Calculated properties

Within r2SCAN shifted to the HSE06 gap, orthorhombic CsPaTeO6 (space group Imma) is found to have a n (E ∥ a, λ = 589 nm) of 1.87, a refractive index n_b at 589 nm of 1.90 and a refractive index n_c at 589 nm of 1.88.

orthorhombic CuGaTeSe (space group I212121) was studied in r2SCAN + spin-orbit coupling, where its split-off energy Δ_so equals 0.36 eV, its valence-band spin splitting equals 0.00 meV, its linear spin-splitting coefficient for holes equals 0.15 eV Å, its CB spin splitting equals 0.00 meV and its SOC-induced spin-splitting parameter α (conduction band) equals 0.13 eV Å.